With r²SCAN, we obtain for Fe5MoTi6 (Cmmm) a free-carrier plasma frequency of 4.15 eV, a Fermi velocity vF (rms) of 3.77 ×10⁵ m/s, a ρλ of 12.2 ×10⁻¹⁶ Ω m², a lowest Drude plasma frequency of 3.69 eV, a ħω_p (max) of 4.49 eV and a best-axis ρλ of 10.3 ×10⁻¹⁶ Ω m².
Calculations on ScMg2In (P4/mmm) with r²SCAN yield a free-carrier plasma frequency of 5.05 eV, a Fermi velocity vF (rms) of 6.38 ×10⁵ m/s, a ρλ of 13.3 ×10⁻¹⁶ Ω m², a lowest Drude plasma frequency of 4.68 eV, a ħω_p (max) of 5.22 eV and a best-axis ρλ of 12.5 ×10⁻¹⁶ Ω m².
With r²SCAN+rVV10, we obtain for BaCaNi3 (P3m1) a free-carrier plasma frequency of 2.85 eV, a Fermi velocity vF (rms) of 3.48 ×10⁵ m/s, a ρλ of 24.1 ×10⁻¹⁶ Ω m², a lowest Drude plasma frequency of 2.25 eV, a ħω_p (max) of 3.11 eV and a best-axis ρλ of 19.9 ×10⁻¹⁶ Ω m².
Calculations on RhInGa2 (Cmcm) with r²SCAN yield a free-carrier plasma frequency of 4.52 eV, a Fermi velocity vF (rms) of 6.84 ×10⁵ m/s, a ρλ of 17.5 ×10⁻¹⁶ Ω m², a lowest Drude plasma frequency of 3.60 eV, a ħω_p (max) of 4.97 eV and a best-axis ρλ of 15.0 ×10⁻¹⁶ Ω m².
Calculations on Sc2Cu4Ga3 (Cmce) with r²SCAN yield a free-carrier plasma frequency of 3.89 eV, a Fermi velocity vF (rms) of 4.20 ×10⁵ m/s, a ρλ of 14.8 ×10⁻¹⁶ Ω m², a lowest Drude plasma frequency of 3.26 eV, a ħω_p (max) of 4.50 eV and a best-axis ρλ of 11.7 ×10⁻¹⁶ Ω m².
Calculations on BaRh5P2 (Immm) with r²SCAN yield a free-carrier plasma frequency of 3.52 eV, a Fermi velocity vF (rms) of 4.72 ×10⁵ m/s, a ρλ of 20.0 ×10⁻¹⁶ Ω m², a lowest Drude plasma frequency of 3.09 eV, a ħω_p (max) of 3.92 eV and a best-axis ρλ of 16.3 ×10⁻¹⁶ Ω m².
Calculations on K2LiMnCl6 (P-3m1) with r²SCAN+U+rVV10 yield a free-carrier plasma frequency of 1.00 eV, a Fermi velocity vF (rms) of 2.00 ×10⁵ m/s, a ρλ of 99.9 ×10⁻¹⁶ Ω m², a lowest Drude plasma frequency of 0.11 eV, a ħω_p (max) of 1.23 eV and a best-axis ρλ of 66.9 ×10⁻¹⁶ Ω m².
With r²SCAN, we obtain for La3Ag8Zn3 (C2/m) a free-carrier plasma frequency of 3.32 eV, a Fermi velocity vF (rms) of 3.92 ×10⁵ m/s, a ρλ of 19.3 ×10⁻¹⁶ Ω m², a lowest Drude plasma frequency of 3.08 eV, a ħω_p (max) of 3.62 eV and a best-axis ρλ of 16.8 ×10⁻¹⁶ Ω m².